Computed values

YSc3Ni4 [R-3m] by GGA-PBEsol -> heat of formation -0.45 eV atom⁻¹
CaMgSn2P4O16 [C2/m] by GGA-PBEsol -> heat of formation -2.37 eV atom⁻¹
Ca2V3O8 [C2/m] by GGA-PBEsol (remark: doubtful) -> heat of formation -2.71 eV atom⁻¹
Ge3Se5O [P1] by HSE -> heat of formation -0.42 eV atom⁻¹
Ag2Cr2SiS6 [C2/m] by r2SCAN+rVV10 (remark: not the ground state; doubtful: it includes the strain energy of another functional's geometry) -> heat of formation -0.76 eV atom⁻¹
In6TeS2Se3 [Cm] by PET-OMAD-S+D3(BJ) (machine-learned potential) -> heat of formation -0.43 eV atom⁻¹
weissbergite (TlSbS2) [P-1] by GGA-PBEsol -> heat of formation -0.34 eV atom⁻¹
HfSi3Ge3C7 [Cm] by GGA-PBEsol -> heat of formation 0.09 eV atom⁻¹